{"formula": "cubic Sc2O3", "sg": "Ia-3", "case": "Au on Sc's site, on the 24d site with 6 O neighbours at a mean 2.12 Å, in the growth that favours it most, with chemical potentials relative to the elements of 0 eV for Au and -8.01 eV for Sc", "xc": "r²SCAN with HSE06 band edges", "remark": "not checked against measurements", "defect formation energy of the +2 charge state for E_F at the valence band edge [eV]": -0.35, "defect formation energy of the 0 charge state for E_F at the valence band edge [eV]": 2.21, "defect formation energy of the -1 charge state for E_F at the valence band edge [eV]": 5.30, "defect formation energy of the -2 charge state for E_F at the valence band edge [eV]": 8.39, "midgap formation energy [eV]": 2.21}
{"formula": "HfO2", "sg": "Pca21", "case": "C on O's site next to C on O's site, charge +1, spin 1/2, on the O site with 4 Hf at a mean 2.18 Å and the O site with 4 Hf at a mean 2.18 Å, about C1 symmetry, nucleus: O with 4 Hf at 2.11 to 2.33 Å, 3.48 Å from the atom with the most spin", "xc": "r²SCAN on HSE06 geometries", "remark": "the electron may be partly the host's own", "¹⁷O nuclear quadrupole coupling e²Qq/h [MHz]": -1.33, "spin density integrated over the atom's Voronoi cell [electrons]": 0.028}
{"formula": "α-Al2O3", "case": "lanthanum at the aluminum position next to germanium at the aluminum position (La_{Al}–Ge_{Al}), charge 0, spin 1/2, about C1 symmetry, nucleus: Ge with 6 O at 1.94 to 2.15 Å, part of the defect and with the most spin", "xc": "PBEsol on HSE06 geometries", "remark": "this charge is never the stable one; the isotropic part lacks core polarization", "isotropic ⁷³Ge hyperfine constant [MHz]": -1367, "⁷³Ge anisotropic hf coupling A_aniso (A∥ = A_iso + 2A_aniso) [MHz]": -2.31}
{"formula": "acetylacetone (enol) adsorbed on Ge(100)-(2×1), with one SH and one H on each dimer, and every SH on the same side of the row", "case": "coverage 0.78 × 10¹⁴ cm⁻², molecular state", "xc": "r²SCAN+rVV10", "remark": "not checked against measurements", "adsorption energy, negative when adsorption is favourable [eV]": -0.54}
{"formula": "4H-SiC", "sg": "No. 186", "case": "phosphorus at the carbon position next to boron at the carbon position (P_{C}–B_{C}), 4H polytype, charge +1, spin 1/2, on the quasi-cubic site of C and the quasi-cubic site of C, about C1 symmetry, nucleus: B with 4 Si at 1.93 to 2.01 Å, part of the defect and with the most spin", "xc": "HSE06", "remark": "in a test radical the isotropic part was over 25% off the all-electron value", "isotropic ¹¹B hyperfine coupling constant [MHz]": 12.2, "A_dip(¹¹B) (A∥ = A_iso + 2A_dip) [MHz]": 23.2}
{"formula": "gaseous Te2", "case": "name: ditellurium", "xc": "binary-encounter-Bethe (BEB) theory on G0W0 levels//ωB97X-D3(BJ)", "remark": "not checked against measurements", "⟨σ_ion v⟩ for Maxwellian electrons at kT_e = 2 eV [m³/s]": 1.2e-15, "⟨σ_ion v⟩ for Maxwellian electrons at kT_e = 3 eV [m³/s]": 7.2e-15, "⟨σ_ion v⟩ for Maxwellian electrons at kT_e = 5 eV [m³/s]": 3.3e-14, "⟨σ_ion v⟩ for Maxwellian electrons at kT_e = 10 eV [m³/s]": 1.2e-13}
{"formula": "In-Zn-O in the amorphous phase (In:Zn at. ratio 1:2)", "case": "O atom (bonded to 1 In and 2 Zn; 2.87 Å from the defect) at an O vacancy holding one H (charge -1; as H on metal; the missing O was bonded to 2 In and 2 Zn; nearest metals In at 1.9 Å, Zn at 2.1 Å, Zn at 2.1 Å, In at 2.2 Å and Zn at 3.5 Å)", "xc": "r2SCAN", "remark": "such values missed their lab check; a learned potential made the glass; it may ionize in a larger cell; metals trap two of the electrons, and in HSE06 such forms are almost never as stable as charge +1", "C_Q(¹⁷O) [MHz]": 4.53, "asymmetry parameter of the nuclear quadrupole interaction": 0.50}
{"formula": "aqueous reaction HF + H16GeSi9 (SMILES [SiH2]1[SiH]2[SiH2][SiH]3[SiH2][SiH]1[SiH2][SiH]([SiH2]2)[GeH2]3) → H17FGeSi9 (SMILES F[SiH]1[SiH2][SiH]2[SiH2][SiH]([GeH3])[SiH2][SiH]([SiH2]1)[SiH2]2)", "case": "undissociated solutes at 1 mol L⁻¹ in pure water, no explicit solvent molecules", "xc": "ωB97M-V/SMD//B3LYP-D4", "remark": "checked against only a few measurements; the continuum hydrates HF too weakly", "reaction Gibbs energy Δ_rG at 25 °C [kJ/mol]": -42.4, "reaction electronic energy [kJ/mol]": -67.7}